formula	symmetry	case	method	remark	result
tetragonal PtCr	P4/mmm	neutral chromium on the platinum site, 32-atom cell	r2SCAN	not the ground state; doubtful	DOS near E_F (about ±0.4 eV) 0.846 states/eV per atom; spin polarization ratio near the Fermi energy 40.66 %; net spin magnetic moment per cell 24.39 Bohr magnetons; highest spin magnetic moment among all atomic sites 2.837 Bohr magnetons
tetragonal AlIr2ZrCa	I-4m2	-	MACE-MPA-0 (machine-learned potential)	-	lowest Γ-point phonon frequency excluding acoustic modes (imaginary reported as negative) 82.10 cm^-1
Ga3NPAs	Imm2	(010) surface, 7.4 Å film	PBEsol	-	workfunction 4.7 eV
Pt3Cu2	P4/m	(110) surface, 4.3 Å film	rev-vdW-DF2	-	workfunction 5.3 eV
tetragonal Ni3PtFe2Mn4	P4mm	-	PBEsol	-	bulk modulus K 211 GPa
trigonal TiZr2HfN4	P3m1	-	r2SCAN	-	length of lattice vector a 3.118 angstrom; length of lattice vector c 10.77 angstrom; crystal density 8.514 g/cc; avg. NN distance r_NN 2.237 angstrom; separation of the closest pair of atoms 2.193 angstrom
monoclinic Mg5CaSe6(010)	C2/m	11.7 Å film	r2SCAN	-	theoretical bandgap 1.6 eV
tetragonal ZnPd8Mg2	P4/mmm	gold-on-magnesium substitution, 12.5% Au	PBEsol	-	DOS near E_F (about ±0.4 eV) 0.763 states/eV per atom
monoclinic Cu10Pt2PdCo	Pm	-	MACE-MPA-0 (machine-learned potential)	-	cell volume per atom 13 Å3/atom
tetragonal In2PdIrBa	P4/nmm	-	HSE06	-	DOS near E_F (about ±0.4 eV) 0.457 states/eV per atom
cubic AlSc3N4	P-43m	-	r2SCAN+rVV10	-	theoretical bandgap 2.9 eV
LaCoPdSb2	Cmme	-	HSE06	-	DOS near E_F (about ±0.4 eV) 0.322 states/eV per atom
tetragonal Cu2PS4	I-42m	antimony-on-phosphorus substitution, 1 in 8	r2SCAN	-	substitution energy E_sub 1.0 eV
Ca3InGa	Cmcm	(001) surface, 10.5 Å film	HSEsol	-	DOS near E_F (about ±0.2 eV) 0.502 states/eV per atom
tetragonal Al4Pd3Mn(110)	P4/mmm	10.5 Å film	r2SCAN	doubtful	surface energy 1.4 J/m^2
tetragonal Sn4Co(101)	P4/nbm	8.3 Å film	r2SCAN	-	avg. NN distance r_NN 2.565 angstrom; extent of the slab's atomic coordinates along the surface normal 6.842 angstrom; separation of the closest pair of atoms 2.508 angstrom